Simulation summary

Al5W (P6322), stoichiometric crystal
functional: r²SCAN + transition-state theory with r²SCAN vibrations
remark: this method missed its lab check on diffusion in compounds; a lower path may exist
in-plane (basal) diffusion activation energy Q of W at 300 °C (net atomic transport, not tracer): 4.99 eV
log10 of the mass-transport (not tracer) diffusion coefficient of W in cm²/s at 100 °C in the basal plane: -66.5
log10 of the mass-transport (not tracer) diffusion coefficient of W in cm²/s at 300 °C in the basal plane: -42.9
log10 of the mass-transport (not tracer) diffusion coefficient of W in cm²/s at 400 °C in the basal plane: -36.4
pre-exponential factor of the net-transport (non-tracer) diffusion coefficient of W in the basal plane: 10 cm²/s
basal-plane activation volume ΔV* of the net-transport diffusion coefficient of W (not the tracer coefficient): 0.58 atomic volumes

pentatungsten trisilicide (No. 140), off-stoichiometric, +0.2 at.% Si
functional: RPBE + transition-state theory with r²SCAN vibrations
remark: the same calculation in r2SCAN missed its lab check on diffusion in compounds; leaves out a mechanism that could be faster; a lower path may exist
in-plane (basal) diffusion activation energy Q of W at 300 °C (net atomic transport, not tracer): 4.23 eV
log10 of the mass-transport (not tracer) diffusion coefficient of W in cm²/s at 100 °C in the basal plane: -58.7
log10 of the mass-transport (not tracer) diffusion coefficient of W in cm²/s at 300 °C in the basal plane: -38.7
log10 of the mass-transport (not tracer) diffusion coefficient of W in cm²/s at 400 °C in the basal plane: -33.2